Calculated properties

With DFT-r2SCAN, we obtain for Nd3Tb3CrBiTe [P-6] a calculated density of 7.89 g/cm^3 and a DOS(E$_F$) of 0.36 per eV per atom. With DFT-r2SCAN, we obtain for the silver hafnium oxide Ag$_2$HfO$_3$ [Cm] a volume per atom of 15 Å^3/atom. Calculations on ilmenite-type AgSbO$_3$ with r²SCAN+rVV10 yield a calculated density of 6.78 g/cm^3 and an atomization energy per atom of 4.08 eV/atom. With r²SCAN+rVV10, we obtain for Au4MoTe4 [P-1] a calculated density of 10.80 g/cm^3, an energy relative to competing phases of 74 meV per atom, an atomization energy per atom of 3.54 eV/atom and a DOS(E$_F$) of 0.23 per eV per atom. Calculations on Rh$_2$Al$_2$Bi intermetallic [C2/m] (spin-paired calculation) with r²SCAN+rVV10 yield a volume per atom of 17 Å^3/atom. With r²SCAN+U, we obtain for the nickel manganese oxide Ni$_2$MnO$_4$ [Imma] a bulk modulus B of 144 GPa. With PET-MAD, harmonic, on a structure that the potential relaxed and DFT didn't, we obtain for BaWCu$_2$ intermetallic [P$\bar{3}$m1] a lowest Γ-point optical phonon frequency from a machine-learned potential (negative if imaginary) of 3 1/cm, an ω$_{max}$(Γ) (MLIP, no LO-TO splitting) of 230 1/cm, a minimum phonon frequency over cell-doubling q-points with a machine-learned interatomic potential (negative values denote imaginary frequencies) of 1 1/cm, a most negative phonon frequency (MLIP, 0 if no imaginary modes) of 0 1/cm, a highest phonon frequency from a machine-learned interatomic potential of 233 1/cm and an average phonon frequency from a machine-learning interatomic potential of 117 1/cm. Calculations on the yttrium titanium nitride YTiN [P6$_3$/mmc] with DFT-r2SCAN yield a ΔE$_f$ of -1.1 eV/atom. With r²SCAN+rVV10, we obtain for In23C40F37 [P1] a ΔE$_f$ of -1.4 eV/atom. With DFT-r2SCAN, we obtain for KCu2Cl4F [P-1] a volume per atom of 24 Å^3/atom. With DFT-r2SCAN, we obtain for Hf$_2$NbFe intermetallic [P$\bar{3}$m1] a ΔE$_f$ of -0.1 eV/atom. Calculations on CuGa2RhS5 [Cm] with r²SCAN+rVV10 yield a ΔE$_f$ of -0.7 eV/atom.